## Mg3ZnS4 (Pm-3m), -1.5% biaxial strain in the (001) plane
RPBE results
V/N: 17.7 Å³ per atom